compound, symmetry, system, theory, energy of cleavage [J/m^2]
MoReS2Te2, #8, "freestanding sheet, layer count 1", PBE+D3(BJ), 0.73
Sn2WCrS8, #25, "freestanding sheet, 2 monolayers", rev-vdW-DF2, 0.81
AsSbSeTe2, R3m, "sheet, 2 layers", PET-OMAD-S+D3(BJ) (machine-learned potential), 0.77
GeSSe, #156, "freestanding sheet, layer count 1", r2SCAN+D3(BJ), 0.32